First-principles data

compound & case & functional & remark & result \\
\hline
Cu solute at the Σ5(310)[001] STGB in fcc Rh & area per solute atom of 0.91 nm² & PBEsol & only its sign in r2SCAN was checked against measurements & change in Griffith work of interfacial separation per solute atom (Rice-Wang, negative if embrittling), solute at the energetically preferred site on either fracture surface -0.65 eV \\
Si2N2O glass & reaction Si-N + HF → Si-F + H-N of one molecule with one Si-N bond, at one 1.75 Å bond picked as typical, with the attacked Si bonded to 1 O and 3 N, and the leaving N to 3 Si at angles of 87° and 134° to the bond, before the molecule comes & r2SCAN+rVV10 & a learned potential made the glass & Bader charge on the attacked Si atom 3.13 e; net Bader charge on the departing N -2.26 e \\